{"compound": "PSbSnSr2", "space_group": "P-1", "method": "HSE06", "calculated largest energy gap near the Fermi level [eV]": 0.885, "calculated energy separation between the highest filled and lowest empty states [eV]": 0.885}
{"compound": "SeTeW", "system": "gallium-on-tungsten substitution in a sheet, dopant: Ga, 6.25%", "method": "r²SCAN", "remark": "doubtful", "E_vac − EF [eV]": 4.92}
{"compound": "LaO3Y", "space_group": "R-3", "method": "r2SCANh", "V/N [Å^3/atom]": 16.0}
{"compound": "HfZrSn2S8", "space_group": "C2/m", "system": "neutral Hf interstitial, 24-atom cell, from the pure elements", "method": "optPBE-vdW", "remark": "doubtful: a label or description may not fit the structure that was computed", "defect formation energy [eV]": -4.08}